SiSn in P6<sub>3</sub>/mmc
functional: PBEsol
density of states within about 0.2 eV of the Fermi energy: 0.522 states/eV per atom
average Fermi velocity: 10.55 10⁵ m/s
energy relative to the Cm phase: 176.2 meV atom⁻¹

Ta<sub>2</sub>Ga<sub>3</sub> in P4/m
functional: PBEsol
density of states within about 0.2 eV of the Fermi energy: 0.480 states/eV per atom

MnS in P6<sub>3</sub>/mmc
functional: PBEsol
remark: doubtful
density of states within about 0.2 eV of the Fermi energy: 0.065 states/eV per atom

Co<sub>5</sub>Pt<sub>3</sub>Ni<sub>2</sub> in P4/mmm
functional: AM05
density of states within about 0.2 eV of the Fermi energy: 1.321 states/eV per atom
electron spin polarization in an energy window around E<sub>F</sub>: -70.91 %
highest spin magnetic moment among all atomic sites: 1.754 μ_B

cubic perovskite BaMoO3 in Pm-3m
functional: PW91
density of states within about 0.2 eV of the Fermi energy: 0.396 states/eV per atom

TaWS<sub>2</sub>Se<sub>2</sub> in P3m1, -0.75% uniaxial strain along [11-20]
functional: optB88-vdW
density of states within about 0.2 eV of the Fermi energy: 0.433 states/eV per atom

TiWAgCu in P4mm
functional: LDA (VWN)
density of states within about 0.2 eV of the Fermi energy: 0.994 states/eV per atom
average Fermi velocity: 2.655 10⁵ m/s

SrPI in I4mm
functional: revPBE+D3(BJ)
density of states within about 0.2 eV of the Fermi energy: 0.175 states/eV per atom
average Fermi velocity: 2.439 10⁵ m/s

Sn2Pb3Si3 in Pm, at 3 GPa
functional: PW91
density of states within about 0.2 eV of the Fermi energy: 0.378 states/eV per atom

SbB<sub>3</sub>N<sub>4</sub> in P-6m2
functional: r²SCAN
density of states within about 0.2 eV of the Fermi energy: 0.282 states/eV per atom

Hf2ZrSe4Te2 in C2/m
functional: r²SCAN
density of states within about 0.2 eV of the Fermi energy: 0.091 states/eV per atom

NbWO<sub>4</sub> in I-4m2, +1.5% uniaxial strain along [100]
functional: LDA
density of states within about 0.2 eV of the Fermi energy: 0.232 states/eV per atom
strain energy per atom: 5.454 meV atom⁻¹
σ<sub>uniaxial</sub> (tensile > 0): 10.78 GPa

A15 Mo<sub>3</sub>Ga, +2.4% biaxial strain in the (110) plane
functional: PBEsol
density of states within about 0.2 eV of the Fermi energy: 0.469 states/eV per atom
strain energy per atom: 21.72 meV atom⁻¹
mean in-plane stress σ<sub>∥</sub> (positive = tensile): 9.748 GPa

InBi<sub>5</sub> in P-62m
functional: PBE
remark: doubtful
density of states within about 0.2 eV of the Fermi energy: 0.614 states/eV per atom

LiNiAl<sub>2</sub> in Fm-3m
functional: SCAN
density of states within about 0.2 eV of the Fermi energy: 0.236 states/eV per atom
average Fermi velocity: 9.775 10⁵ m/s

SnReS<sub>4</sub> in P-6m2
functional: LDA
density of states within about 0.2 eV of the Fermi energy: 0.368 states/eV per atom